{"compound": "MoP (molybdenum phosphide)", "space_group": "P-6m2, #187", "system": "unsupported 1.75-nm-thick nanosheet with (0001) faces, made, 11 atomic layers, both faces Mo-terminated, with 5.5 O atoms/nm² adsorbed in an ordered layer on the top face, 300 K, current along [1-100]", "method": "r²SCAN", "remark": "not checked against measurements", "ballistic-limit G/W (chemical potential shift Δμ = -0.2 eV) [G₀/nm]": 12.0, "ballistic-limit G/W (chemical potential shift Δμ = -0.1 eV) [G₀/nm]": 11.8, "ballistic-limit G/W (chemical potential shift Δμ = +0.1 eV) [G₀/nm]": 11.5, "ballistic-limit G/W (chemical potential shift Δμ = +0.2 eV) [G₀/nm]": 11.9}
{"compound": "TiN", "space_group": "Fm-3m", "system": "free-standing 0.64 nm thick (100) film, 3 atomic layers, with 5.6 F atoms/nm² adsorbed in an ordered layer on the top face, 300 K, current along [011]", "method": "PBEsol on rescaled r²SCAN geometries", "remark": "not checked against measurements", "width-normalised Sharvin conductance GSh/W [G₀/nm]": 7.58, "ballistic conductance per unit cross-sectional area [×10¹⁵ S/m²]": 0.931, "ballistic conductance per unit area relative to bulk": 0.734, "conductivity normalised by its bulk value at the same constant τ": 0.645, "fraction of the adsorbate-free film's ballistic conductance along the same lattice direction": 0.779}
{"compound": "TaP (tantalum phosphide)", "space_group": "I4_1md, #109", "system": "unsupported 0.57-nm-thick nanosheet with (001) faces, made, 4 atomic layers, unlike faces with the top one Ta-terminated, 300 K, current along the less conductive in-plane <100> axis", "method": "PBEsol on rescaled r²SCAN geometries", "remark": "not checked against measurements; functionals differ widely on its moments", "ballistic-limit G/W (chemical potential shift Δμ = -0.2 eV) [G₀/nm]": 5.34, "ballistic-limit G/W (chemical potential shift Δμ = -0.1 eV) [G₀/nm]": 5.25, "ballistic-limit G/W (chemical potential shift Δμ = +0.1 eV) [G₀/nm]": 4.29, "ballistic-limit G/W (chemical potential shift Δμ = +0.2 eV) [G₀/nm]": 3.68}
{"compound": "Ir (iridium)", "space_group": "Fm-3m, #225", "system": "unsupported 1.16-nm-thick nanosheet with (100) faces, made, 6 atomic layers, with 6.7 F atoms/nm² adsorbed in an ordered layer on the top face, 300 K, current along [001]", "method": "PBEsol on rescaled r²SCAN geometries", "remark": "not checked against measurements", "width-normalised Sharvin conductance GSh/W [G₀/nm]": 18.9, "ballistic conductance per unit cross-sectional area [×10¹⁵ S/m²]": 1.27, "ballistic conductance per unit area relative to bulk": 0.619, "conductivity normalised by its bulk value at the same constant τ": 0.394, "fraction of the adsorbate-free film's ballistic conductance along the same lattice direction": 0.722}
{"compound": "NbAs (niobium arsenide)", "space_group": "I4_1md, #109", "system": "unsupported 0.59-nm-thick nanosheet with (001) faces, made, 4 atomic layers, unlike faces with the top one Nb-terminated, 300 K, current along the more conductive in-plane <100> axis", "method": "r²SCAN", "remark": "not checked against measurements; magnetic here, unlike the bulk, perhaps spuriously", "width-normalised Sharvin conductance GSh/W [G₀/nm]": 2.73, "ballistic conductance per unit cross-sectional area [×10¹⁵ S/m²]": 0.359, "ballistic conductance per unit area relative to bulk": 7.12, "conductivity normalised by its bulk value at the same constant τ": 5.26, "majority-spin ballistic conductance fraction G_maj/(G_maj + G_min) [%]": 69}
{"compound": "RhAl (rhodium aluminide)", "space_group": "Pm-3m, #221", "system": "unsupported 1.47-nm-thick nanosheet with (110) faces, made, 7 atomic layers, 300 K, current along [001]", "method": "PBEsol + non-self-consistent spin-orbit coupling on rescaled r²SCAN geometries", "remark": "not checked against measurements", "width-normalised Sharvin conductance GSh/W [G₀/nm]": 11.1, "ballistic conductance per unit cross-sectional area [×10¹⁵ S/m²]": 0.583, "ballistic conductance per unit area relative to bulk": 1.22, "conductivity normalised by its bulk value at the same constant τ": 1.04}
{"compound": "Ag", "space_group": "Fm-3m", "system": "free-standing 0.95 nm thick (111) film, 4 atomic layers, 300 K, current along [1-21]", "method": "PBEsol + non-self-consistent spin-orbit coupling on rescaled r²SCAN geometries", "remark": "not checked against measurements", "width-normalised Sharvin conductance GSh/W [G₀/nm]": 10.8, "ballistic conductance per unit cross-sectional area [×10¹⁵ S/m²]": 0.894, "ballistic conductance per unit area relative to bulk": 1.01, "conductivity normalised by its bulk value at the same constant τ": 0.983}
{"compound": "IrAl", "space_group": "Pm-3m", "system": "free-standing 1.91 nm thick (110) film, 9 atomic layers, 300 K, current along [1-10]", "method": "PBEsol on rescaled r²SCAN geometries", "remark": "not checked against measurements", "ballistic-limit G/W (chemical potential shift Δμ = -0.2 eV) [G₀/nm]": 7.26, "ballistic-limit G/W (chemical potential shift Δμ = -0.1 eV) [G₀/nm]": 7.10, "ballistic-limit G/W (chemical potential shift Δμ = +0.1 eV) [G₀/nm]": 7.18, "ballistic-limit G/W (chemical potential shift Δμ = +0.2 eV) [G₀/nm]": 7.62}
{"compound": "CoSi2 (cobalt disilicide)", "space_group": "Fm-3m, #225", "system": "unsupported 2.97-nm-thick nanosheet with (111) faces, made, 29 atomic layers, both faces Si-terminated and cut 1.53 Å above the next Si layer, 300 K, current along [10-1]", "method": "r²SCAN", "remark": "not checked against measurements", "ballistic-limit G/W (chemical potential shift Δμ = -0.2 eV) [G₀/nm]": 31.0, "ballistic-limit G/W (chemical potential shift Δμ = -0.1 eV) [G₀/nm]": 29.2, "ballistic-limit G/W (chemical potential shift Δμ = +0.1 eV) [G₀/nm]": 26.9, "ballistic-limit G/W (chemical potential shift Δμ = +0.2 eV) [G₀/nm]": 25.1}
{"compound": "Au (gold)", "space_group": "Fm-3m, #225", "system": "unsupported 0.48-nm-thick nanosheet with (111) faces, made, 2 atomic layers, 300 K, current along [1-21]", "method": "r²SCAN", "remark": "not checked against measurements", "width-normalised Sharvin conductance GSh/W [G₀/nm]": 5.64, "ballistic conductance per unit cross-sectional area [×10¹⁵ S/m²]": 0.916, "ballistic conductance per unit area relative to bulk": 1.06, "conductivity normalised by its bulk value at the same constant τ": 1.06}
{"compound": "Co (cobalt)", "space_group": "Fm-3m, #225", "system": "unsupported 0.69-nm-thick nanosheet with (100) faces, made, 4 atomic layers, 300 K, current along [001]", "method": "r²SCAN on rescaled PBEsol geometries", "remark": "not checked against measurements; a lower magnetic state may have been missed", "width-normalised Sharvin conductance GSh/W [G₀/nm]": 11.7, "ballistic conductance per unit cross-sectional area [×10¹⁵ S/m²]": 1.29, "ballistic conductance per unit area relative to bulk": 1.02, "conductivity normalised by its bulk value at the same constant τ": 0.987, "majority-spin ballistic conductance fraction G_maj/(G_maj + G_min) [%]": 45}
{"compound": "Ta", "space_group": "Im-3m", "system": "free-standing 1.17 nm thick (110) film, 5 atomic layers, 300 K, current along [1-1-1]", "method": "RPBE on rescaled r²SCAN geometries", "remark": "not checked against measurements", "width-normalised Sharvin conductance GSh/W [G₀/nm]": 18.6, "ballistic conductance per unit cross-sectional area [×10¹⁵ S/m²]": 1.22, "ballistic conductance per unit area relative to bulk": 0.723, "conductivity normalised by its bulk value at the same constant τ": 0.569}